Simulation summary

compound  space group  case  functional  distance between As and its nearest neighbor Se in the +3 charge state [angstrom]  distance between As and its nearest neighbor Se in the +1 charge state [angstrom]  distance between As and its nearest neighbor Se in the -1 charge state [angstrom]  distance between As and its nearest neighbor Se in the -3 charge state [angstrom]
orthorhombic antimony selenide  Pnma  As interstitial  hybrid DFT (HSE06)  2.33  2.38  2.32  2.46